| compound | system | theory | remark | formation energy (against H2O(g), CH4(g) and H2(g)) [eV] | change in adsorption energy from the clean surface (positive if weaker) [eV] |
|---|---|---|---|---|---|
| HCOO adsorbed on F-precovered Rh(111) with 9.9 F atoms per nm² | periodic surface cell of 1.01 square nanometres | rev-vdW-DF2 | this method missed its lab check on clean surfaces | 1.34 | 0.21 |